First-principles data

Calculations on gaseous Ru(allyl)Br (name: (allyl)bromoruthenium) with ωB97M-V//ωB97X-D3(BJ) yield a spin multiplicity of the ground state of 3.
Calculations on acetone adsorbed on bare CoSi2(111), ending in a Si-Co-Si trilayer (associative (non-dissociative) adsorption at 0.91 nm⁻²) with r2SCAN+rVV10 (remark: a bond of the surface opens) yield a deformation energy of the substrate of 1.22 eV, a distortion energy of the adsorbate, E_dist,ads of 2.75 eV, a ΔE_int of the deformed adsorbate and slab of -5.22 eV and a ΔE_c,nl on adsorption (nonlocal dispersion term) of -0.27 eV.
With r2SCAN+rVV10//rev-vdW-DF2, we obtain for Al(N(CH3)2)3I on Al-terminated Al3Ti(110) (remark: the same calculation in rev-vdW-DF2 missed its lab check) a formation energy w.r.t. Al(s) + CH4(g) + NH3(g) + HI(g) + H2(g) of 1.74 eV.
Calculations on Sc-substituted polar orthorhombic ZrO2 with Sc on 6.25% of cation sites and 1.56% of the O sites vacant to compensate it ((111)-oriented film, ε = +1% (biaxial), one Zr30Sc2O63 special quasirandom structure, monodomain, x1 along the long cell axis, x3 along P referenced to fluorite) with r2SCAN+rVV10 yield an electronic (clamped-ion) part of the piezoelectric coefficient e33 of 0.61 C m⁻², an ionic contribution to the piezoelectric coefficient e33 of -1.87 C m⁻² and a clamped-ion C33 of 413 GPa.
Calculations on CH3C(O)NCH2(ads) on Cu(111) with rev-vdW-DF2 yield a ΔZPE_ads of 0.03 eV, a net Bader charge of the adsorbate of -0.73 e, a change in work function due to adsorption of one adsorbate per 0.9 nm² of -0.78 eV and a highest harmonic wavenumber of the adsorbate of 3069 cm⁻¹.
With rev-vdW-DF2, we obtain for Br adatom on Si-terminated NbSi2(10-12) a shortest adsorbate-to-substrate Br–Si bond distance of 2.37 angstrom and a shortest adsorbate-to-substrate Br–Nb bond distance of 2.77 angstrom.
With r2SCAN+rVV10, we obtain for a hydroxylated β-Ga2O3(010) slab with terminal and bridging OH densities of 5.8 and 5.8 nm⁻², respectively, plus 1.5 adsorbed HF per nm² (surface unit cell of 1.37 nm²) a mean net atomic charge (Bader) of added F with 1 Ga neighbors of -0.79 e and a d_F-Ga (avg.), added F bound to 1 Ga of 1.855 angstrom.
With a mean-field microkinetic model on optB88-vdW//rev-vdW-DF2 (worse than guessing on published processes), we obtain for the three-pulse thermal ALD process for NiSi with NiCl2 first, SiH4 second and H2 third on Ni- and Si-co-terminated NiSi(111) (doses: 10 Pa for 2 s then 100 Pa for 10 s then 100 Pa for 10 s, with 5 s purges) (remark: this model missed its lab check; growth from the precursor alone may be false; some by-products' volatility is assumed; unlimited, CVD-like growth from an endless supply of gas, off the film's composition; the amount may depend on the film's assumed reach) a net number of Ni atoms deposited per unit area per cycle at 400 °C of 44 atoms/nm² and a net number of Si atoms deposited per unit area per cycle at 400 °C of 88 atoms/nm².
With r²SCAN, we obtain for an oxygen vacancy adjacent to an indium atom occupying a hafnium lattice site in monoclinic HfO2 in P2_1/c, #14 (on O bonded to 3 Hf at 2.08 Å on average, magnetization 0 μB per cell at charge -1 and 1 μB per cell at charge -2) (remark: one charge would lose its carrier to a band; from an extrapolated curve; such barriers missed their lab check, and real ones can be far lower) an electron capture barrier from Marcus theory (initial charge state -1) of 0.22 eV.
With r²SCAN, we obtain for polar orthorhombic (Pca21) Hf0.5Zr0.5O2 with Mg on 6.25% of the cation sites and compensating vacancies on 3.12% of the O sites ((111) film at +2% biaxial strain, one quasi-random Hf15Zr15Mg2O62 cell) (remark: not checked against measurements) a one third of the trace of the static dielectric tensor at fixed strain of 27.1, an out-of-plane static dielectric constant at fixed strain of 26.7, a mean optical dielectric constant of 4.72, a static dielectric constant for E ∥ a (long axis), clamped cell of 21.9, a clamped static relative permittivity along b of 28.2 and a polar-axis (c) static dielectric constant, strain-clamped of 31.1.
Calculations on GaEt3 adsorbed on Si(100)-(2×1), with one H on each dimer atom (coverage 0.85 per nm², intact) with RPBE-D3//r2SCAN+rVV10 (remark: not checked against measurements) yield a binding energy to the surface (negative if bound) of -0.56 eV.
Calculations on a molybdenum atom occupying a gallium lattice site in wurtzite GaN (charge +3, atom: Ga with 4 N at 1.91 to 2.08 Å, 3.3 Å from the defect) with HSE06 ΔSCF on r2SCAN geometries (remark: such values missed their lab check, which had only other elements) yield a Ga 2p binding energy shift with respect to the pristine bulk of 1.42 eV.